First-principles data

- monoclinic MnNi10 (#12), uniaxial [010] strain of +3.6%: GGA-PBEsol longest Mn–X distance (X = first-shell neighbor) 2.499 Å, mean transverse normal strain -1.211 %